DFT results

Cd2SnGePSb3 [P1] was studied in PBEsol+D3(BJ) (remark: doubtful: it includes the strain energy of another functional's geometry), where its energy of mixing from Cd2Sn2PSb3 and Cd2Ge2PSb3 in the C2 structure equals 2.980 meV/atom.